DFT results

| crystal | theory | remark | harmonic heat capacity (100 K) [J/(g K)] | harmonic heat capacity (150 K) [J/(g K)] | harmonic heat capacity (200 K) [J/(g K)] | harmonic heat capacity (250 K) [J/(g K)] | harmonic heat capacity (300 K) [J/(g K)] | harmonic heat capacity (400 K) [J/(g K)] |
|---|---|---|---|---|---|---|---|---|
| glassy Zr0.61Y0.39 | r2SCAN meta-GGA | a learned potential made the glass; some cells are partly ordered | 0.215 | 0.246 | 0.258 | 0.264 | 0.268 | 0.271 |
| Ge0.25As0.4Se0.35 glass | r2SCAN+rVV10 | a learned potential made the glass | 0.220 | 0.268 | 0.291 | 0.304 | 0.311 | 0.319 |
| Ga0.4Sn0.4In0.2O1.7 glass | r2SCAN+rVV10 | a learned potential made the glass | 0.170 | 0.254 | 0.319 | 0.369 | 0.405 | 0.452 |
| glassy Ca0.68Zr0.2Mg0.05B0.07 | r2SCAN meta-GGA | a learned potential made the glass; the alloy has partly unmixed | 0.379 | 0.441 | 0.471 | 0.487 | 0.497 | 0.508 |